amorphous germanium-arsenic-selenium (28 at.% Ge, 37 at.% As and 35 at.% Se) by DFT (r2SCAN) (remark: a learned potential made the glass) => low-frequency dielectric constant 14.496
amorphous In51Sn29Zn12Ge8 oxide by r²SCAN+rVV10 (remark: a learned potential made the glass) => electronic contribution to the dielectric constant 4.27, εs 14.8
a-Ta15.9Hf8.9Al7O68.2 by r²SCAN+rVV10 (remark: a learned potential made the glass; this method failed its lab check; its conductivities tend to be low) => Allen-Feldman thermal conductivity at 300 K 0.754 W m⁻¹ K⁻¹, thermal diffusivity α at 300 K 0.321 mm²/s
amorphous Fe74Si13B9Zr2Co1Cu1 by DFT (r2SCAN) (remark: a learned potential made the glass; this method failed its lab check) => κL(300 K) 0.89 W m⁻¹ K⁻¹
nickel-zirconium-phosphorus metallic glass (48 at.% Ni, 27 at.% Zr and 25 at.% P) by DFT (r2SCAN) (remark: a learned potential made the glass) => constant-volume specific heat (harmonic approximation, 100 K) 0.222 J g⁻¹ K⁻¹, constant-volume specific heat (harmonic approximation, 150 K) 0.296 J g⁻¹ K⁻¹, constant-volume specific heat (harmonic approximation, 200 K) 0.336 J g⁻¹ K⁻¹, constant-volume specific heat (harmonic approximation, 250 K) 0.360 J g⁻¹ K⁻¹, constant-volume specific heat (harmonic approximation, 300 K) 0.374 J g⁻¹ K⁻¹, constant-volume specific heat (harmonic approximation, 400 K) 0.390 J g⁻¹ K⁻¹
a-Ta20.4Al8.5Zr2.5O68.7 by r²SCAN+rVV10 (remark: a learned potential made the glass; this method failed its lab check; its conductivities tend to be low) => Allen-Feldman thermal conductivity at 300 K 0.671 W m⁻¹ K⁻¹, thermal diffusivity α at 300 K 0.308 mm²/s
amorphous arsenic-selenium (28 at.% As and 72 at.% Se) by r²SCAN+rVV10 (remark: a learned potential made the glass; its conductivities tend to be high) => Cahill-Watson-Pohl minimum thermal conductivity at T = 300 K 0.24 W m⁻¹ K⁻¹, Cahill-Pohl minimum thermal conductivity at high temperature 0.25 W m⁻¹ K⁻¹, longitudinal speed of sound 2.09 km s⁻¹, transverse sound velocity 1.10 km s⁻¹
amorphous arsenic-antimony-selenium (18 at.% As, 24 at.% Sb and 58 at.% Se) by r²SCAN+rVV10 (remark: a learned potential made the glass; this method failed its lab check; its conductivities tend to be low) => Allen–Feldman thermal conductivity κAF at T = 600 K 0.159 W m⁻¹ K⁻¹